DFT results

- ZrSnPt3Se10 in P3m1: DFT-LDA mean density of states in a window of roughly ±0.4 eV centred on E_F 0.217 states/eV per atom